Simulation summary

transition-state theory on r2SCAN+rVV10 predicts that the etch step (*O)3SiF + HF(g) + H2O(g) → (*O)2SiF2 + *OH + H2O(g) (HF breaking the Si-O back bond, with H2O as the proton's relay; biaxially strained by +4%) on hydroxylated (101) surface of α-cristobalite SiO₂ with 4.9 single silanol groups nm⁻² (1.76 nm² slab cell) (remark: this method missed its lab check on barriers) has a log10 of the rate constant (s⁻¹) from the adsorbed state at 25 °C of -4.5, a log10 of the rate constant (s⁻¹) from the adsorbed state at 250 °C of 2.4 and a log10 of the rate constant (s⁻¹) from the adsorbed state at 600 °C of 6.0.

r2SCAN predicts that dissolved Cr in Re in P63/mmc (remark: this method missed its lab check on differences between solutes) has an equilibrium activation energy for diffusion by the vacancy mechanism, relative to its most stable site of 4.72 eV.

r2SCAN-D4/SMD//B3LYP-D4 with no outer waters predicts that the aqueous conversion of [RuO(SO4)(H2O)4] (octahedral, triplet, ligand bound by 1 sulfuryl O) to [Ru(SO4)(OH)2(H2O)3] (octahedral, singlet, ligand bound by 1 sulfuryl O) (balanced by liquid water; ligand, in any protonation state: sulfate) (remark: not checked against measurements) has a standard Gibbs energy change at 25 °C of 17.7 kJ/mol.

HSE06 ΔSCF on r2SCAN geometries gives an In atom (with a share of the trapped electrons; neighbours O at 2.13, 2.19, 2.20, 2.27 and 2.37 Å; nearest metal In at 2.87 Å; 1.84 Å from the defect) at an O vacancy with one H 2.6 Å away (charge -1; as H on metal; the missing O was bonded to 3 In; the metals nearest to the vacant site are In at 1.7 Å, In at 1.8 Å, In at 2.3 Å, In at 3.1 Å and Ga at 3.4 Å) in amorphous In-Ga-Zn oxide (In:Ga:Zn = 2:1:1) (remark: not checked against measurements; a learned potential made the glass; it may ionize in a larger cell; metals trap two of the electrons, and in HSE06 such forms are almost never as stable as charge +1; without the cell's charged background, about 0.2 eV higher per unit of positive charge) a XPS chemical shift ΔE_b of the In 3d level relative to its mean in the defect-free film of -0.73 eV.

PBEsol on HSE06 geometries gives a tungsten interstitial in zinc-blende GaAs (charge state +3, total spin 3/2, approximate point group Td (-43m)) a net spin magnetization summed over all As sites of 0.91 electrons, a net spin magnetization summed over all Ga sites of 0.37 electrons and a net spin magnetization summed over all W sites of 1.73 electrons.

HSE06 predicts that Y on Zr's site next to interstitial H in HfZrO4 in Pc (polar orthorhombic phase, Hf and Zr in alternate (001) planes, charge +1, spin 1/2, about C1 symmetry, nucleus: O with 2 Hf at 2.10 to 2.15 Å, 1 O at 2.34 Å and 1 Y at 2.40 Å, with the most spin) (remark: a lower, rearranged state exists) has an integrated p spin density inside the atomic PAW sphere of 0.509 electrons.

HSE06 on r2SCAN geometries gives a Zn atom (bonded to 4 O; 3.34 Å from the defect) at an O vacancy holding one H (charge +1; as H on metal; the missing O was bonded to 1 Ga and 3 Zn; nearest metals Zn at 1.7 Å, Zn at 2.1 Å, Zn at 2.2 Å, Ga at 3.0 Å and Zn at 3.4 Å) in amorphous oxide of Ga and Zn in the atomic ratio 1:5 (remark: such values missed their lab check; a learned potential made the glass; the sign means little, as η is near 1) a ⁶⁷Zn C_Q of 21.1 MHz.

rev-vdW-DF2 gives Ni(iPr-dad)2 adsorbed on Ni/Si-terminated NiSi(010) (axes b < a < c) (iPr-dad: 1,4-diisopropyl-1,4-diazabutadiene) a ΔZPE_ads of 0.01 eV, a net QTAIM charge on the adsorbate of -1.44 e, a work function change upon adsorption at one adsorbate per 1.73 nm² of -1.27 eV and a highest harmonic wavenumber of the adsorbate of 3056 cm-1.